{"compound": "Ca2Ge3O8", "space_group": "C2/m, monoclinic", "method": "r²SCAN+rVV10", "lattice thermal conductivity in its best direction at 300 K by the Boltzmann equation in r2SCAN [W/(m K)]": 11.37}
{"compound": "YSc2N3", "space_group": "P-3m1, trigonal", "system": "temperature: 300, grain: 1", "method": "DFT (r2SCAN)", "lattice thermal conductivity in its best direction at 300 K by the Boltzmann equation in r2SCAN [W/(m K)]": 16.39, "mean lattice thermal conductivity with one isotope of each element at 300 K by the Boltzmann equation in r2SCAN [W/(m K)]": 15.89, "share of the heat-carrying phonons' scattering that is by four-phonon collisions at 300 K by the Boltzmann equation in r2SCAN [%]": 5.5, "free path beyond which half of the heat is carried at 300 K by the Boltzmann equation in r2SCAN [nm]": 39.6, "lattice thermal conductivity along a at 300 K by the Boltzmann equation in r2SCAN [W/(m K)]": 16.39, "lattice thermal conductivity along b at 300 K by the Boltzmann equation in r2SCAN [W/(m K)]": 16.39}